Calculated properties

hydrolysis of the Si–O bond in the SiO2 cluster model Si(OH)2F-OSiH3 by H2O in aqueous solution (cluster-continuum, 1 added explicit waters, pure H2O, addition–elimination via an adduct) was studied in DLPNO-CCSD(T)/CBS//B3LYP-D4 plus ωB97M-V/SMD solvation (remark: this method missed its lab check; a structure keeps a stray imaginary mode), where its Gibbs free energy of the second intermediate (adduct) relative to the separated reactants at 25 °C equals 60.8 kJ/mol. Within r2SCAN-D4/SMD//B3LYP-D4, the reaction of HF with SiF3–OSi(OH)3 (model compound for SiO2) that cleaves the Si–O linkage in aqueous solution (1 extra explicit H2O, etchant concentration 1 mol/L, stepwise via adduct) (remark: this method missed its lab check; a structure keeps a stray imaginary mode) is found to have a Gibbs free energy of the second intermediate (adduct) relative to the separated reactants at 25 °C of 17.8 kJ/mol. Si–O bond cleavage in Si(OH)F2-OH by F⁻ in aqueous solution (3 extra explicit H2O, [etchant] = 1 M, associative pathway) was studied in LC-ωPBE-D3(BJ)/SMD//B3LYP-D4 (remark: this method missed its lab check), where its Gibbs free energy of the second intermediate (adduct) relative to the separated reactants at 25 °C equals 73.2 kJ/mol and its G(product complex) − G(separated reactants) at 25 °C equals 25.4 kJ/mol.